removal of NH<sub>2</sub> from gaseous AsH(NH<sub>2</sub>) to leave AsH by B2GP-PLYP-D3(BJ)//ωB97X-D3(BJ) (remark: not checked against measurements) => bond dissociation energy at 0 K 2.71 eV
the gas-phase dissociation ZrClI → ZrI + Cl by ωB97M-V//ωB97X-D3(BJ) (remark: not checked against measurements; a ground state's spin is unsure) => bond dissociation energy at 0 K 5.33 eV
gas-phase dissociation BMe(OH) → BMe + OH by CCSD(T)//ωB97X-D3(BJ) (remark: not checked against measurements) => bond dissociation energy at 0 K 5.05 eV
unimolecular decomposition of CHF<sub>2</sub>CHF<sub>2</sub>(g) to CHF<sub>2</sub>CF<sub>2</sub>(g) and H(g), parent molecule: 1,1,2,2-tetrafluoroethane by ωB97M-V//ωB97X-D3(BJ) (remark: not checked against measurements) => bond dissociation energy at 0 K 4.38 eV
unimolecular decomposition of SiF<sub>2</sub>ClI(g) to SiFClI(g) and F(g) by ωB97M-V//ωB97X-D3(BJ) (remark: not checked against measurements) => bond dissociation energy at 0 K 6.62 eV
gas-phase bond fission of IrCl2Br2 yielding IrCl2Br + Br by B2GP-PLYP-D3(BJ)//ωB97X-D3(BJ) (remark: not checked against measurements; a ground state's spin is unsure) => bond dissociation energy at 0 K 1.90 eV
gas-phase dissociation CoCp(C2H4) → Co(C2H4) + Cp by ωB97M-V//ωB97X-D3(BJ) (remark: not checked against measurements; a ground state's spin is unsure; spin-contaminated) => bond dissociation energy at 0 K 3.97 eV
gas-phase dissociation HfEtCl3 → HfCl3 + C2H5 by CCSD(T)//ωB97X-D3(BJ) (remark: not checked against measurements) => bond dissociation energy at 0 K 3.16 eV
gas-phase dissociation NiF(dmap) → NiF + dmap, dmap: 1-dimethylamino-2-propoxo by B2GP-PLYP-D3(BJ)//ωB97X-D3(BJ) (remark: not checked against measurements) => bond dissociation energy at 0 K 4.39 eV
the gas-phase dissociation i-C3F7CN → CF3CFCN + CF3, parent molecule: heptafluoroisobutyronitrile by r2SCAN-D4//ωB97X-D3(BJ) (remark: not checked against measurements) => bond dissociation energy at 0 K 3.00 eV
removal of OH from gaseous WO(OH) to leave WO by ωB97M-V//ωB97X-D3(BJ) (remark: not checked against measurements; a ground state's spin is unsure) => bond dissociation energy at 0 K 4.77 eV
the gas-phase dissociation Y(EtCp)3 → Y(EtCp)2 + EtCp by PBE0-D3(BJ)//ωB97X-D3(BJ) (remark: not checked against measurements) => bond dissociation energy at 0 K 3.90 eV
unimolecular decomposition of WOCl<sub>4</sub>(g) to WCl<sub>4</sub>(g) and O(g) by ωB97M-V//ωB97X-D3(BJ) (remark: not checked against measurements; unsure, as CCSD(T) disagrees) => bond dissociation energy at 0 K 5.82 eV
gas-phase dissociation InBr3(PMe3) → InBr3 + PMe3 by ωB97M-V//ωB97X-D3(BJ) (remark: not checked against measurements) => bond dissociation energy at 0 K 1.43 eV
removal of NH<sub>2</sub> from gaseous ReO(NH<sub>2</sub>) to leave ReO by CCSD(T)//ωB97X-D3(BJ) (remark: not checked against measurements; some of this molecule's thresholds have a large triples correction; a ground state's spin is unsure; lacks the spin-orbit correction) => bond dissociation energy at 0 K 4.11 eV
gas-phase dissociation ScCl2(OEt) → ScCl2 + OEt by ωB97M-V//ωB97X-D3(BJ) (remark: not checked against measurements; unsure, as CCSD(T) disagrees; a structure keeps a stray imaginary mode) => bond dissociation energy at 0 K 4.96 eV
gas-phase dissociation FeCpH(CO) → FeH(CO) + Cp by PBE0-D3(BJ)//ωB97X-D3(BJ) (remark: not checked against measurements) => bond dissociation energy at 0 K 2.98 eV
loss of one Ga atom from Ga(NH<sub>2</sub>) to give NH<sub>2</sub> in the gas phase by r2SCAN-D4//ωB97X-D3(BJ) (remark: not checked against measurements) => bond dissociation energy at 0 K 3.57 eV
the gas-phase dissociation GeH2Br2 → GeH2Br + Br by ωB97M-V//ωB97X-D3(BJ) (remark: not checked against measurements) => bond dissociation energy at 0 K 3.34 eV
gas-phase dissociation TeH(OSiMe3) → Te(OSiMe3) + H by PBE0-D3(BJ)//ωB97X-D3(BJ) (remark: not checked against measurements) => bond dissociation energy at 0 K 2.52 eV
reaction AuCl(g) → Au(g) + Cl(g) by PBE0-D3(BJ)//ωB97X-D3(BJ) (remark: not checked against measurements) => bond dissociation energy at 0 K 2.91 eV
unimolecular decomposition of LaOF(g) to LaF(g) and O(g) by r2SCAN-D4//ωB97X-D3(BJ) (remark: not checked against measurements) => bond dissociation energy at 0 K 7.35 eV
gas-phase dissociation GaMe(O2CH) → Ga(O2CH) + CH3 by ωB97M-V//ωB97X-D3(BJ) (remark: not checked against measurements) => bond dissociation energy at 0 K 1.00 eV
unimolecular decomposition of SbO<sub>2</sub>F(g) to SbO<sub>2</sub>(g) and F(g) by B2GP-PLYP-D3(BJ)//ωB97X-D3(BJ) (remark: not checked against measurements) => bond dissociation energy at 0 K 3.75 eV